Calculations on Si: silicon with 1 B and 2 P added, and 2 Si removed, in charge state +1, structure 8a707e with PBEsol yield an energy from the start of -1.56 eV.
Calculations on HfO2: monoclinic HfO2 with 1 N and 1 H added, structure 43bf58 with r2SCAN yield an energy from the start of -0.43 eV.